Calculated properties

a-InGaZnO4 (cooling rate 270 K/ps), O atom (bonded to 2 In and 1 Zn; 3.18 Å from the defect) at an O vacancy (charge 0; the missing O was bonded to 1 In and 2 Zn; nearest metals Zn at 1.4 Å, In at 1.7 Å, Zn at 1.8 Å, In at 3.2 Å and Zn at 3.5 Å) | r²SCAN (remark: not checked against measurements; a learned potential made the glass; the structure isn't a minimum in HSE06; with the core hole its sign may differ) | initial-state O 1s core-level shift (CLS) from the mean O binding energy in the defect-free film: -0.07 eV | O 1s binding energy shift in the initial-state approximation, relative to the same atom without the defect: 0.07 eV